Computed values

Compound & Space group & Case & Method & Remark & Result \\
\hline
tetragonal CaGeN & P4/nmm, tetragonal & - & DFT-r2SCAN & - & density 4.42 g/cm³; energy above competing phases 33 meV/atom; cohesive energy 4.36 eV/atom; states at Fermi level 0.17 per eV per atom \\
monoclinic Pt$_3$Ge (1 0 $\bar{1}$) surface & C2/m, monoclinic & - & DFT-r2SCAN & - & work function 5.10 eV \\
orthorhombic Sm$_3$GaO$_6$ & Cmc2$_1$, orthorhombic & - & r2SCAN+rVV10 & - & shear modulus 62 GPa; Young's modulus 163 GPa \\
cubic perovskite strontium ferrate(IV) & Pm$\bar{3}$m, cubic & (2 1 1)-oriented surface & DFT-r2SCAN & on (211), N next to Fe and Sr, H to Fe and O, at a higher saddle than the lowest, with the bond at 1.27 Å & transition-state energy for splitting NH3 in r2SCAN -0.295 eV \\
monoclinic SbAs$_3$Te$_6$ & P2$_1$/m, monoclinic & - & HSE06 with spin-orbit coupling & - & calculated band gap 0.54 eV \\
holmium gallium garnet (HoGG) & - & - & DFT-HSE06 & 4f levels left out & calculated band gap 5.31 eV \\
zinc-blende beryllium polonide & - & - & the study of doping limits (r2SCAN, against HSE06's band edges) & - & n-type doping limit below the conduction-band bottom 0.96 eV; p-type doping limit above the valence-band top -0.86 eV \\
tetragonal ordered Cd$_{0.5}$Zn$_{0.5}$Te & I$\bar{4}$2d, tetragonal & spin polarization neglected & DFT-r2SCAN & - & density 5.67 g/cm³; cohesive energy 2.33 eV/atom \\